DFT results

r2SCAN on HSE06 geometries predicts that a N-for-O substitution neighboring an O-site vacancy in monoclinic zirconia [P21/c] (charge 0, spin 1/2, on the O site with 4 Zr at a mean 2.21 Å and the O site with 3 Zr at a mean 2.09 Å, about C1 symmetry, nucleus: Zr with 7 O at 2.06 to 2.28 Å, 3.39 Å from the atom with the most spin) (remark: not checked against measurements) has a quadrupole coupling eQVzz/h of ⁹¹Zr of -26.2 MHz.